Compound & Symmetry & Case & Method & Result & observed \\
\hline
tetragonal RbZn4As3 & P4/mmm & - & MACE-MPA-0 (machine-learned potential) & frequency of the lowest Γ-point optical mode (negative values denote imaginary frequencies) 41.73 cm⁻¹ & - \\
Au2GeS3 & Imm2 & - & PBEsol & R(589 nm) 32.32 %; refractive index n (λ = 589 nm) 2.877; k (589 nm) 1.405; k (193 nm) 1.833 & - \\
rhombohedral InSc4N5 & R-3m & - & PBEsol & heat of formation -1.62 eV per atom & - \\
orthorhombic BaSiO3 (barium metasilicate) & P212121 & -1.2% (100) biaxial strain & rigid-ion Morse (force field) & total energy per atom referenced to zero strain 1.239 meV per atom; average in-plane stress (σxx + σyy)/2 (tensile > 0) -1.029 GPa & - \\
tetragonal Pt4Cd3Al & I4/mmm & - & r2SCAN & elastic constant C33 235.1 GPa; elastic constant C44 67.51 GPa; polycrystalline shear wave velocity 2.027 km/s; Debye temperature derived from elastic moduli 267.0 K & - \\
BaGaGeF & P4/nmm & - & PET-MAD-S 1.6 (machine-learned potential) & bulk modulus K 44 GPa & - \\
Ti3GaC & Pm-3m & -1.5% biaxial strain in the (001) plane & r2SCAN & volume 13.9 Å³ per atom & - \\
GeH3F2NOS & P-1 & at 0.5 GPa & rVV10 & calculated electronic band gap 4.67 eV & - \\
monoclinic In2Al5GaTe4S4 & Cm & +1.2% (100) biaxial strain & B3LYP & calculated minimum direct band gap 1.184 eV & - \\
Ga2Al3B3P8 & P-6m2 & - & r2SCAN & D(E) averaged from about 0.4 eV below to about 0.4 eV above EF 0.309 states/eV per atom & - \\
trigonal Zr3O & P-31c & - & HSE06 & calculated electronic band gap 0.00 eV & - \\
tetragonal Pd6AuCu & P4/mmm & - & PBEsol & elastic constant C44 84.54 GPa; Poisson's ratio νH in the Hill approximation 0.365; polycrystalline P-wave velocity 4.616 km/s; polycrystalline shear wave velocity 2.131 km/s; Debye temperature derived from elastic moduli 293.3 K & - \\
hexagonal MgHCl & P63/mmc & biaxially strained by +2.25% in the (11-20) plane, cell otherwise fixed & B3LYP & calculated minimum direct band gap 4.555 eV & - \\
CuS & P63/mmc & - & r2SCAN & heat of formation -0.14 eV per atom & CuS (hexagonal, P63/mmc): formation enthalpy -53 kJ/mol \\
tetragonal BaCoGa6 & P4/mmm & pressure: 10 GPa & PBEsol & D(E) averaged from about 0.2 eV below to about 0.2 eV above EF 0.412 states/eV per atom & - \\
orthorhombic YSc2Sn4 & Immm & - & PET-OMat-S (machine-learned potential) & heat of formation -0.48 eV per atom & - \\